formula & case & functional & remark & q for E_VBM ≤ E_F ≤ E_CBM in a-InGaZnO4 [e] \\
\hline
a-SiO2/a-InGaZnO4 interface with a nearby oxygen vacancy & 1.6 Å into the amorphous SiO2 from interface 1 & r²SCAN & one site in one model; shallow levels aren't counted & 2 \\